[r2SCAN+U] RbIn2UBr6 (space group R3): average volume of rubidium atoms by Bader partitioning = 29.1 Å^3, average volume of indium atoms by Bader partitioning = 34.0 Å^3, average volume of uranium atoms by Bader partitioning = 23.4 Å^3, average volume of bromine atoms by Bader partitioning = 43.6 Å^3